Simulation summary

ordered In0.8Al0.2P0.2As0.8 (space group #44) was studied in HSE06 (remark: without LO-TO splitting), where its top optical phonon equals 357 cm⁻¹. Within HSE06, intermetallic AgAuSn (space group #216) is found to have an energy of formation of -0.05 eV per atom. Within HSE06, Ge4Si3C (space group Pm) (-2.4% biaxial strain in the (100) plane) is found to have a volume of 17.9 Å³ per atom. scandium palladium silicide (ScPd5Si) (space group #123) was studied in PBEsol, where its lowest optical phonon at the zone centre (negative if imaginary) equals 100.4 cm⁻¹, its resistivity from phonons at 300 K (in the basal plane) equals 6.561 μΩ cm, its resistivity from phonons at 300 K (along c) equals 7.411 μΩ cm, its electron-phonon coupling constant λ equals 0.081 and its electrons' mean free path at 300 K equals 40.12 nm. strontium scandium tantalum oxide (Sr2ScTaO6) (space group #123) was studied in SevenNet-0 (machine-learned potential), where its lowest optical phonon at the zone centre (negative if imaginary) equals -136.1 cm⁻¹. ordered Ba0.5Sr0.5Cl2 (space group #123) (1 + 1 superlattice) was studied in PET-MAD-S 1.6 (machine-learned potential), where its energy of formation equals -2.92 eV per atom. Within TM, Cu2In2SnSb (space group P-4m2) is found to have a density of states within about 0.2 eV of the Fermi level of 0.331 states/eV per atom. Within r2SCAN, TaWGe2Si2 (space group #8) is found to have a resistivity at 300 K of 15.5 μΩ cm. Sc2O2Se (space group P-3m1) was studied in r2SCAN, where its elastic Debye temperature equals 553.0 K. yttrium thallium selenide (YTlSe2) (space group #194) was studied in PET-OMat-S (machine-learned potential), where its lowest optical phonon at the zone centre (negative if imaginary) equals 31.15 cm⁻¹. Within vdW-DF-C09, rubidium zinc gold sulfide (RbZnAuS2) (space group #67) is found to have a calculated smallest direct gap of 1.868 eV. Sr2ZnAl7 (space group P-4m2) was studied in PBEsol, where its volume equals 21.4 Å³ per atom. Within rVV10, WNbS2Se2 (space group P-6m2) is found to have an energy of formation of -0.79 eV per atom. Within SevenNet-l3i5 (machine-learned potential), Lu2InSn3O6 (space group C2/m) is found to have a lowest optical phonon at the zone centre (negative if imaginary) of 48.67 cm⁻¹. Within EAM (force field), Zr6PtPd (space group Pm-3) is found to have a volume of 21.7 Å³ per atom. La2Cu2In (space group Immm) was studied in HSE12s, where its density of states within about 0.2 eV of the Fermi level equals 0.641 states/eV per atom. vanadium boride (VB2) (space group #166) (-1.6% uniaxial strain along [0001]) was studied in SevenNet-0 (machine-learned potential) (remark: without LO-TO splitting), where its top optical phonon equals 984 cm⁻¹. scandium gallium oxide (Sc3GaO) (space group #47) was studied in PBEsol, where its density of states within about 0.2 eV of the Fermi level equals 0.546 states/eV per atom, its shear modulus (Hill average) equals 42.36 GPa, its Young's modulus (Hill average) equals 111.3 GPa, its Drude plasma energy (mean over directions) equals 3.345 eV, its resistivity times mean free path, ρλ (mean over directions) equals 16.82 10⁻¹⁶ Ω m² and its Poisson's ratio (Hill average) equals 0.313. ordered In0.25Al0.75Sb0.5As0.5 (space group #8) was studied in r2SCANh, where its calculated smallest direct gap equals 0.804 eV. HgZn4S5 (space group I-4m2) was studied in HSE06, where its energy of formation equals -0.82 eV per atom. Within PBEsol, intermetallic Ni2AuGa (space group #123) is found to have a volume of 12.8 Å³ per atom. Within LDA, cesium lead fluoride (Cs2PbF6) (space group #164) is found to have an elastic Debye temperature of 200.0 K. titanium cobalt sulfide (Ti2CoS3) (space group #182) was studied in HSE06 (remark: not the ground state), where its largest spin moment on one atom equals 1.953 μB. intermetallic MgTiCu4In2 (space group #123) was studied in AM05, where its density of states within about 0.2 eV of the Fermi level equals 0.343 states/eV per atom.